DFT results

| crystal | case | method | remark | favored charge state with the Fermi energy at the 4H-SiC VBM [e] | thermodynamically stable charge state with the Fermi level at the 4H-SiC CBM [e] |
|---|---|---|---|---|---|
| O interstitial near the interface of SiO2 on both c-plane faces of 4H-SiC (model no. 3) | 5.6 Å from interface 1 into the 4H-SiC, Si-face (0001) 4H-SiC in contact with SiO2, 1×C + 2×Si bonds for Q = +2, 4×Si bonds for Q = -2 | hybrid DFT (HSE06) | one site in one model; shallow levels aren't counted; its depth differs with its charge | 1 | -2 |